DFT results

## Co2Ni8Pd (C2/m)
r²SCAN results
Vzz(Co): 1.14 ×10²¹ V/m²
cobalt electric field gradient (EFG) asymmetry parameter: 0.15
modulus of the cobalt nuclear quadrupole coupling e²Qq/h: 11.6 MHz
highest nuclear quadrupole resonance frequency of cobalt: 2.48 MHz
Vzz(Pd): 0.30 ×10²¹ V/m²
palladium electric field gradient (EFG) asymmetry parameter: 0.00

## LuPt2Si (Pnma)
r²SCAN results
ħω_p (intraband, unscreened): 3.17 eV
minimum Drude plasma frequency over polarization directions: 2.51 eV
position of the lowest plasmon resonance: 15.42 eV
solar energy absorption of an opaque layer: 50 %
daylight transmittance of a 10 nm film: 25 %
width of the hyperbolic region: 0.00 eV

## Sc3As2Te (P63/mmc)
r²SCAN results
ħω_p (intraband, unscreened): 2.90 eV
minimum Drude plasma frequency over polarization directions: 0.57 eV
position of the lowest plasmon resonance: 17.08 eV
interband threshold energy Eib: 0.60 eV
solar energy absorption of an opaque layer: 60 %
daylight transmittance of a 10 nm film: 43 %

## La2ScMg6 (P6/mmm)
r²SCAN results
Vzz(La): 22.7 ×10²¹ V/m²
lanthanum electric field gradient (EFG) asymmetry parameter: 0.00
modulus of the lanthanum nuclear quadrupole coupling e²Qq/h: 113 MHz
highest nuclear quadrupole resonance frequency of lanthanum: 24.2 MHz
Vzz(Sc): -3.40 ×10²¹ V/m²
scandium electric field gradient (EFG) asymmetry parameter: 0.00

## Pd4CuAg3 (I4/mmm)
r²SCAN results
ħω_p (intraband, unscreened): 6.79 eV
minimum Drude plasma frequency over polarization directions: 6.43 eV
plasmonic figure of merit −ε′/ε″ at 633 nm: 0.50
solar energy absorption of an opaque layer: 34 %
daylight transmittance of a 10 nm film: 32 %
width of the hyperbolic region: 0.00 eV

## RbNaRhCl6 (P312)
HSE06 results
calculated minimum vertical gap between the valence and conduction bands: 1.54 eV

## YSc4Se5 (Immm)
r²SCAN results
volume-normalised absorption cross-section of a small spherical particle in water over 400–700 nm: 42 μm²/μm³
volume-normalised absorption cross-section of a small spherical particle in water over 700–1350 nm: 9.5 μm²/μm³

## CaMnFeC2 (I-4m2)
r²SCAN results
formation energy: -0.01 eV/atom

## Li2MgFeF6 (P1)
HSE06 results
calculated band gap: 4.37 eV

## Rh2Sb (Pnma)
r²SCAN results
ωp: 2.45 eV
root-mean-square Fermi velocity: 2.49 ×10⁵ m/s
product of resistivity and mean free path: 21.7 ×10⁻¹⁶ Ω m²
minimum unscreened plasma frequency: 2.12 eV
maximum plasma energy ħω_p: 2.74 eV
resistivity scaling figure of merit ρλ for the best axis: 18.0 ×10⁻¹⁶ Ω m²

## V2MoRh9 (R3m)
r²SCAN results
real dielectric function ε1(633 nm): -5.9
ε2 at 633 nm: 67

## Sc5IrAu4 (P4/mmm)
r²SCAN results
calculated Eg^SOC: 0.00 eV